Simulation summary

[HSE06-D3(BJ)//r2SCAN+rVV10] hydroxylated rutile SnO2(110), with 4.7 terminal OH and 4.7 bridging OH per nm², reaction OH* + BuSH → SBu* + H2O (BuSH = butanethiol), simulation cell cross-section 1.29 nm² (remark: not checked against measurements; sensitive to the slab's thickness): reaction energy (from the separated reactants to the adsorbed products) = -0.92 eV, reaction energy (from the separated reactants to the separated products) = -0.37 eV, desorption energy of the gaseous product = 0.55 eV
[rev-vdW-DF2] surface reaction AlH(CH3)_ads → AlH_ads + CH3_ads at the Al/Rh-terminated (110) surface of RhAl (remark: this method puts whole depositions too far uphill; a bond is so stretched that an adsorbate may be little more than its pieces): reaction energy (each species adsorbed separately) = 0.84 eV
[r2SCAN+rVV10//rev-vdW-DF2] the reaction cyclo[CCHCH(O)CHCH]* + O* → cyclo[CCCH(O)CHCH]* + OH* on Mo(321) (remark: not checked against measurements): reaction energy (each species adsorbed separately) = -0.07 eV
[rev-vdW-DF2] O-transfer step from adsorbed RhO2 to the Rh(211) surface, RhO2* → RhO* + O* (remark: this method puts whole depositions too far uphill): reaction energy (each species adsorbed separately) = -0.27 eV